Task: estimate the SCAN result for a free-standing 2D crystal of AlN.
Answer: effective mass of electrons 0.53 m₀

Task: estimate the PET-MAD-S 1.6 (machine-learned potential) result for ZrTiGe2 [Amm2] (-1% biaxial strain in the (001) plane).
Answer: strain energy 2.786 meV atom⁻¹ and mean in-plane stress σ<sub>∥</sub> (positive = tensile) -2.576 GPa

Task: estimate the PBEsol result for 8H-ZnS (P = 8 GPa).
Answer: relative volume change -8.059 %

Q: What does PBEsol give for ZrMoN<sub>2</sub> [P-3m1, trigonal]?
A: The Fermi-surface average of v<sub>F</sub> is 3.472 10⁵ m/s.

Q: What does PBEsol give for LaB<sub>2</sub>C<sub>2</sub> [P4/mbm, tetragonal] (ε<sub>biax</sub> = +2% in the (001) plane, all other strains zero)?
A: The average DOS within approximately ±0.2 eV of the Fermi level is 0.215 states/eV per atom.

Task: estimate the MACE-MPA-0 (machine-learned potential) result for HfVS4 [Pc].
Answer: shear modulus (VRH average) 26.73 GPa, Young's modulus (Voigt–Reuss–Hill average) 67.83 GPa, ν<sub>VRH</sub> 0.269, polycrystalline longitudinal sound velocity 3.942 km s⁻¹, transverse elastic wave velocity in the polycrystal 2.217 km s⁻¹ and Debye characteristic temperature from elastic data 279.2 K

Q: What does PBEsol give for SiO<sub>2</sub> [P6<sub>2</sub>22, hexagonal]?
A: The ΔE (vs. P43212 phase) is 6.92 meV atom⁻¹.

Q: What does r2SCAN give for tetragonal Cu<sub>2</sub>S (uniaxial strain ∥ [110]: -0.5%)?
A: The strain energy is 0.079 meV atom⁻¹ and the uniaxial stress σ (positive in tension) is -0.365 GPa.

Q: What does PET-OMat-S+D3(BJ) (machine-learned potential) give for ordered Ga<sub>0.8</sub>Al<sub>0.2</sub>P [R3m, rhombohedral]?
A: The shear modulus (VRH average) is 50.11 GPa, the Young's modulus (Voigt–Reuss–Hill average) is 125.2 GPa, the elastic modulus C<sub>11</sub> is 159.5 GPa, the elastic modulus C<sub>12</sub> is 50.65 GPa, the elastic modulus C<sub>13</sub> is 39.85 GPa and the elastic modulus C<sub>33</sub> is 170.0 GPa.

Task: estimate the PBE+D3(BJ) result for AuO<sub>2</sub> [Cmcm, orthorhombic] (lattice parameters set to CuO<sub>2</sub> values).
Answer: average DOS within approximately ±0.2 eV of the Fermi level 0.518 states/eV per atom

Q: What does EAM (force field) give for Fe2CoNi [P4/mmm] (-0.5% uniaxial strain along [001]) (remark: doubtful: it relaxed to a cell whose proportions differ from the given one's by over 8%)?
A: The strain energy is 0.039 meV atom⁻¹ and the uniaxial stress σ (positive in tension) is -0.225 GPa.

Q: What does LDA give for IrCoAl<sub>2</sub> [P4/mmm, tetragonal]?
A: The magnetization M is 0.00 μB/atom.